{"formula": "monoclinic ZnTeO4", "sg": "C2/c", "case": "600 K", "xc": "r2SCAN", "frequency below which heat is carried in 100 nm grains (50%) [cm-1]": 68, "frequency below which heat is carried in 100 nm grains (90%) [cm-1]": 291}
{"formula": "monoclinic VSnCa2O6", "sg": "P21/c", "case": "600 K", "xc": "r2SCAN+U", "frequency below which heat is carried in 100 nm grains (50%) [cm-1]": 92, "frequency below which heat is carried in 100 nm grains (90%) [cm-1]": 285}
{"formula": "monoclinic CrYOTe2", "sg": "C2/m", "case": "600 K", "xc": "r2SCAN", "frequency below which heat is carried in 100 nm grains (50%) [cm-1]": 60, "frequency below which heat is carried in 100 nm grains (90%) [cm-1]": 111}
{"formula": "Bi12VO20", "sg": "I23", "case": "at 300 K", "xc": "r2SCAN+U", "frequency below which heat is carried in 100 nm grains (50%) [cm-1]": 27, "frequency below which heat is carried in 100 nm grains (90%) [cm-1]": 218}
{"formula": "orthorhombic FeRb2F5", "sg": "Pnma", "case": "300 K", "xc": "r2SCAN+U", "frequency below which heat is carried in 100 nm grains (50%) [cm-1]": 43, "frequency below which heat is carried in 100 nm grains (90%) [cm-1]": 239}
{"formula": "orthorhombic InZnLaS3", "sg": "Pnma", "case": "300 K", "xc": "r2SCAN", "frequency below which heat is carried in 100 nm grains (50%) [cm-1]": 42, "frequency below which heat is carried in 100 nm grains (90%) [cm-1]": 150}
{"formula": "Ni3TeO6", "sg": "R3", "case": "at 600 K", "xc": "r2SCAN+U", "frequency below which heat is carried in 100 nm grains (50%) [cm-1]": 95, "frequency below which heat is carried in 100 nm grains (90%) [cm-1]": 183}
{"formula": "triclinic InPSe3S", "sg": "P1", "case": "600 K", "xc": "r2SCAN+rVV10", "frequency below which heat is carried in 100 nm grains (50%) [cm-1]": 34, "frequency below which heat is carried in 100 nm grains (90%) [cm-1]": 61}
{"formula": "GeTeSe", "sg": "P21/m", "case": "at 300 K", "xc": "r2SCAN+rVV10", "frequency below which heat is carried in 100 nm grains (50%) [cm-1]": 42, "frequency below which heat is carried in 100 nm grains (90%) [cm-1]": 108}
{"formula": "monoclinic Mo2MnMgN4", "sg": "P2/c", "case": "300 K", "xc": "r2SCAN", "frequency below which heat is carried in 100 nm grains (50%) [cm-1]": 195, "frequency below which heat is carried in 100 nm grains (90%) [cm-1]": 313}
{"formula": "tetragonal Al2SrTe4", "sg": "I422", "case": "300 K", "xc": "r2SCAN+rVV10", "frequency below which heat is carried in 100 nm grains (50%) [cm-1]": 51, "frequency below which heat is carried in 100 nm grains (90%) [cm-1]": 308}
{"formula": "AgCuGa2Se4", "sg": "I-4", "case": "at 300 K", "xc": "r2SCAN", "frequency below which heat is carried in 100 nm grains (50%) [cm-1]": 39, "frequency below which heat is carried in 100 nm grains (90%) [cm-1]": 103}
{"formula": "cubic Mo2ZnO4", "sg": "Fd-3m", "case": "600 K", "xc": "r2SCAN+U", "frequency below which heat is carried in 100 nm grains (50%) [cm-1]": 89, "frequency below which heat is carried in 100 nm grains (90%) [cm-1]": 186}
{"formula": "tetragonal NbRhO4", "sg": "I41md", "case": "600 K", "xc": "r2SCAN", "frequency below which heat is carried in 100 nm grains (50%) [cm-1]": 114, "frequency below which heat is carried in 100 nm grains (90%) [cm-1]": 275}
{"formula": "orthorhombic Fe2MgO5", "sg": "Cmcm", "case": "300 K", "xc": "r2SCAN+U", "frequency below which heat is carried in 100 nm grains (50%) [cm-1]": 106, "frequency below which heat is carried in 100 nm grains (90%) [cm-1]": 296}
{"formula": "rhombohedral Cr3AlMg2S8", "sg": "R-3m", "case": "600 K", "xc": "r2SCAN", "frequency below which heat is carried in 100 nm grains (50%) [cm-1]": 88, "frequency below which heat is carried in 100 nm grains (90%) [cm-1]": 232}
{"formula": "triclinic PdAgF6", "sg": "P-1", "case": "300 K", "xc": "r2SCAN", "frequency below which heat is carried in 100 nm grains (50%) [cm-1]": 47, "frequency below which heat is carried in 100 nm grains (90%) [cm-1]": 124}
{"formula": "CuCd2GaS4", "sg": "Cm", "case": "at 300 K", "xc": "r2SCAN", "frequency below which heat is carried in 100 nm grains (50%) [cm-1]": 41, "frequency below which heat is carried in 100 nm grains (90%) [cm-1]": 102}
{"formula": "monoclinic Mo2DyCsO8", "sg": "P2/c", "case": "300 K", "xc": "r2SCAN", "frequency below which heat is carried in 100 nm grains (50%) [cm-1]": 66, "frequency below which heat is carried in 100 nm grains (90%) [cm-1]": 392}
{"formula": "Ca2MnTa2O8", "sg": "C2/c", "case": "at 300 K", "xc": "r2SCAN+U", "frequency below which heat is carried in 100 nm grains (50%) [cm-1]": 70, "frequency below which heat is carried in 100 nm grains (90%) [cm-1]": 464}
{"formula": "tetragonal PaLaN2Te", "sg": "I4mm", "case": "600 K", "xc": "r2SCAN", "frequency below which heat is carried in 100 nm grains (50%) [cm-1]": 88, "frequency below which heat is carried in 100 nm grains (90%) [cm-1]": 436}
{"formula": "PtS2", "sg": "Fd-3m", "case": "at 600 K", "xc": "r2SCAN", "frequency below which heat is carried in 100 nm grains (50%) [cm-1]": 65, "frequency below which heat is carried in 100 nm grains (90%) [cm-1]": 139}
{"formula": "rhombohedral IrGd6O12", "sg": "R-3", "case": "300 K", "xc": "r2SCAN", "frequency below which heat is carried in 100 nm grains (50%) [cm-1]": 61, "frequency below which heat is carried in 100 nm grains (90%) [cm-1]": 171}
{"formula": "Ag2ZnSiSe4", "sg": "I-4", "case": "at 300 K", "xc": "r2SCAN", "frequency below which heat is carried in 100 nm grains (50%) [cm-1]": 34, "frequency below which heat is carried in 100 nm grains (90%) [cm-1]": 120}
{"formula": "pyrochlore neodymium stannate", "case": "600 K", "xc": "r2SCAN", "frequency below which heat is carried in 100 nm grains (50%) [cm-1]": 61, "frequency below which heat is carried in 100 nm grains (90%) [cm-1]": 240}
{"formula": "hexagonal AlAuS2", "sg": "P63/mmc", "case": "600 K", "xc": "r2SCAN", "frequency below which heat is carried in 100 nm grains (50%) [cm-1]": 96, "frequency below which heat is carried in 100 nm grains (90%) [cm-1]": 239}
{"formula": "Ba2P7I", "sg": "P21/m", "case": "at 600 K", "xc": "r2SCAN+rVV10", "frequency below which heat is carried in 100 nm grains (50%) [cm-1]": 39, "frequency below which heat is carried in 100 nm grains (90%) [cm-1]": 84}
{"formula": "monoclinic NdS2 (neodymium disulfide)", "sg": "P21/c", "case": "600 K", "xc": "r2SCAN", "frequency below which heat is carried in 100 nm grains (50%) [cm-1]": 63, "frequency below which heat is carried in 100 nm grains (90%) [cm-1]": 145}
{"formula": "Ba2GaBiO", "sg": "P21/m", "case": "at 300 K", "xc": "r2SCAN+rVV10", "frequency below which heat is carried in 100 nm grains (50%) [cm-1]": 40, "frequency below which heat is carried in 100 nm grains (90%) [cm-1]": 90}
{"formula": "SrYAgSe2S", "sg": "Cmcm", "case": "at 600 K", "xc": "r2SCAN", "frequency below which heat is carried in 100 nm grains (50%) [cm-1]": 47, "frequency below which heat is carried in 100 nm grains (90%) [cm-1]": 143}
{"formula": "monoclinic Ru2Gd5O12", "sg": "C2/m", "case": "600 K", "xc": "r2SCAN", "frequency below which heat is carried in 100 nm grains (50%) [cm-1]": 74, "frequency below which heat is carried in 100 nm grains (90%) [cm-1]": 273}
{"formula": "rhombohedral ZnCoTiP3O12", "sg": "R3c", "case": "300 K", "xc": "r2SCAN+U", "frequency below which heat is carried in 100 nm grains (50%) [cm-1]": 70, "frequency below which heat is carried in 100 nm grains (90%) [cm-1]": 260}